Calculated properties

| crystal | symmetry | system | functional | remark | result |
|---|---|---|---|---|---|
| Ba2ZrHfO6 | P4/mmm | - | PBEsol | without LO-TO splitting | ω_max(Γ) 729 1/cm |
| Ti3Zr | Cmmm | - | r2SCAN+rVV10 | - | DOS within ~0.2 eV of EF 1.617 states/eV per atom; avg. Fermi velocity vF 3.287 10⁵ m/s |
| NbZn3Pt4 | I4/mmm | - | HSE06 | - | DOS within ~0.4 eV of EF 0.424 states/eV per atom; isotropic shear modulus μ (Hill approximation) 68.74 GPa; E_Hill 185.3 GPa; highest zone-center phonon frequency of the computed cell 229.7 1/cm; mixing enthalpy with respect to P4/mmm NbPt and P4/mmm ZnPt 156.5 meV atom⁻¹; isotropic Poisson ratio (VRH) 0.348 |
| LaMo2Si2C | P4/mmm | - | r2SCAN | - | volume 16.4 Å³ per atom |
| Ba2Cu2MnO2Se2 | I4/mmm | - | PET-OMat-S (machine-learned potential) | - | volume 19.3 Å³ per atom |
| GeTe3 | P4/mmm | - | LDA | doubtful | DOS within ~0.2 eV of EF 0.399 states/eV per atom; avg. Fermi velocity vF 10.85 10⁵ m/s |
| NbAuAl2 | P4/mmm | biaxially strained by -2% in the (100) plane | HSE06 | - | volume 15.7 Å³ per atom |
| RbK4CuO2Te | P4/mmm | - | r2SCAN | - | calculated density 2.905 g/cc; average nearest-neighbour interatomic distance 2.517 Å; unit-cell edge length a 5.384 Å; c lattice constant 9.170 Å; mean distance between the tellurium site and the 12 closest atoms 3.702 Å |
| Ta3NbW2 | P4/mmm | - | r2SCAN | - | DOS within ~0.2 eV of EF 0.932 states/eV per atom |
| Pt6SiGe | I-42m | - | r2SCAN | - | DOS within ~0.2 eV of EF 0.249 states/eV per atom |
| Li2CdI4 | C2/m | - | WC | - | volume 32.8 Å³ per atom |
| SrPtO3 | Imma | +2% biaxial strain in the (100) plane | HSE06 | without LO-TO splitting | ω_max(Γ) 687 1/cm |
| La2Pd2O3N | Fmmm | - | r2SCAN | - | DOS within ~0.2 eV of EF 0.203 states/eV per atom |
| AgSr2LaSe4 | P2/m | - | r2SCAN+SOC | - | volume 28.8 Å³ per atom |
| ZnAu2Al | Cm | - | PET-OMAD-S (machine-learned potential) | without LO-TO splitting | ω_max(Γ) 262 1/cm |
| ScYN2 | Pmm2 | - | PBEsol | - | volume 12.8 Å³ per atom |